With B2GP-PLYP-D3(BJ)//ωB97X-D3(BJ), we obtain for the gas-phase EI fragmentation pathway SiF$_2$(NiPr$_2$) + e⁻ → [SiF$_2$]⁺ + NiPr$_2$ + 2e⁻ (remark: not checked against measurements) a thermochemical threshold energy at 0 K of 12.70 eV.

With CCSD(T)//ωB97X-D3(BJ), we obtain for the F-loss channel forming CClBr$_2$⁻ in DEA to gaseous CFClBr$_2$ (remark: not checked against measurements) a thermochemical threshold energy at 0 K of 2.14 eV.

Calculations on the gas-phase EI fragmentation pathway Fe(CO)$_3$ + e⁻ → [Fe(CO)$_2$]⁺ + CO + 2e⁻ with PBE0-D3(BJ)//ωB97X-D3(BJ) (remark: not checked against measurements) yield a thermochemical threshold energy at 0 K of 7.91 eV.

With CCSD(T)//ωB97X-D3(BJ), we obtain for the gas-phase dissociative ionization e⁻ + GaMe(NH3) → Ga(NH3)⁺ + CH3 + 2 e⁻ (remark: not checked against measurements) a thermochemical threshold energy at 0 K of 7.61 eV.

With B2GP-PLYP-D3(BJ)//ωB97X-D3(BJ), we obtain for O⁻ production by DEA to gas-phase OAc with CH$_3$CO as the neutral fragment (parent molecule: the neutral radical of the acetato ligand) (remark: not checked against measurements) a thermochemical threshold energy at 0 K of 2.94 eV.

With ωB97M-V//ωB97X-D3(BJ), we obtain for the gas-phase dissociative electron attachment e⁻ + Si(OMe)3(OAc) → Si(OMe)2(OAc)⁻ (rearranged) + OCH3 (remark: not checked against measurements) a thermochemical threshold energy at 0 K of 3.33 eV.

Calculations on Mo⁻ formation via the gas-phase ion-pair process Mo(NH$_3$) + e → Mo⁻ + NH$_3$⁺ + e with CCSD(T)//ωB97X-D3(BJ) (remark: not checked against measurements; a ground state's spin is unsure) yield a thermochemical threshold energy at 0 K of 9.66 eV.

Calculations on the gas-phase ion-pair formation e⁻ + HfCp2Br2 → HfCp2Br⁺ + Br⁻ + e⁻ with ωB97M-V//ωB97X-D3(BJ) (remark: not checked against measurements) yield a thermochemical threshold energy at 0 K of 6.57 eV.